First-principles data

compound & space group & system & theory & conduction band minimum below the vacuum level [eV] \\
\hline
SrBa$_2$O$_3$(10$\bar{1}$2) surface & P$\bar{3}$m1 & SrBa2O3-terminated, with SrBa2O3 beneath, from the bulk band edges & r²SCAN & 0.8 \\